First-principles data

dangling bond of Si3≡C• type near the SiO₂ interface with both polar faces of 4H-SiC (model 2), interface 2 (SiO₂ on the carbon face, (0001̄), of 4H-SiC), 0.9 Å into the 4H-SiC by HSE06 hybrid DFT (remark: one site in one model; this method failed its lab check) => vertical (0 → -1) level relative to the valence band maximum of 4H-SiC 2.33 eV, ionic relaxation energy in charge state -1 after a vertical transition from charge state 0 0.56 eV, vertical (-1 → 0) level relative to the valence band maximum of 4H-SiC 1.21 eV, ionic relaxation energy in charge state 0 after a vertical transition from charge state -1 0.56 eV, total mass-weighted displacement, 0/-1 1.2 amu^½ Å